Calculated properties

1. WPd8 [I4/mmm]: MACE-MPA-0 (machine-learned potential) (remark: without LO-TO splitting) top zone-centre optical mode 199 cm-1
2. TiPtTe4 [No. 10], under an applied pressure of 1 GPa: r²SCAN+D3(BJ) longest Pt–neighbour distance in the first coordination sphere 2.741 Å, volume change -2.658 %
3. Ti6Ge2Si [No. 189]: r2SCAN single-crystal elastic constant C33 187.2 GPa, single-crystal elastic constant C44 97.66 GPa, Poisson's ratio (Hill) 0.255, vL (polycrystal) 6.920 km/s, aggregate shear-wave velocity VS 3.970 km/s, Debye temperature ΘD from the average sound velocity 520.5 K
4. HgVF6 [No. 148]: MACE-MPA-0 (machine-learned potential) (remark: without LO-TO splitting) top zone-centre optical mode 654 cm-1